Crystal & Space group & Case & Theory & Remark & Result \\
\hline
(001) rock-salt NiO surface & - & thickness t = 12.3 Å & DFT-PBEsol & doubtful & average nearest-neighbour interatomic distance 1.972 Å; film thickness measured between the outermost atomic centers 10.45 Å; minimum distance between any two atoms 1.924 Å \\
(010) Cu2ClI surface & No. 26 & thickness t = 21.0 Å & PBE+D3(BJ) & - & E_vac − E_VBM 4.17 eV \\